According to PBEsol on r2SCAN geometries, copper impurity atoms dissolved in zirconium monocarbide (ZrC) (Fm-3m) (rich limits set by the pure elements or spontaneous vacancies, ignoring other compounds) (remark: the same calculation in r2SCAN missed its lab check; this route is in doubt) has a Zr-rich equilibrium activation enthalpy of diffusion via V_Zr, with its most stable site as the zero of energy of 12.50 eV and an activation energy for Zr-vacancy-mediated diffusion at equilibrium under C-rich conditions, referenced to the most stable site of 9.59 eV.